DFT results

Q: What does r2SCAN give for Al4Mn2Sc [I4/mmm]?
A: The net magnetic moment is 0.00 μB/atom.

Task: estimate the r2SCAN+U+rVV10 result for Br2CoO3TeZn [Pccn].
Answer: net magnetic moment 0.00 μB/atom

Q: What does r2SCAN give for K2Np3O12Pt [R-3m]?
A: The net magnetic moment is 0.06 μB/atom.

Q: What does r2SCAN+rVV10 give for neptunocene (C16H16Np)?
A: The net magnetic moment is 0.09 μB/atom.

Task: estimate the r2SCAN+U+rVV10 result for Cl8Mg3Ni [R-3m].
Answer: net magnetic moment 0.00 μB/atom

Q: What does r2SCAN+U give for FeClO2 [P2/c]?
A: The net magnetic moment is 0.00 μB/atom.

Task: estimate the r2SCAN result for Sc3Sn [P63/mmc].
Answer: net magnetic moment 0.59 μB/atom

Task: estimate the r2SCAN result for Fe5Hf6Ir [Cmmm].
Answer: net magnetic moment 0.00 μB/atom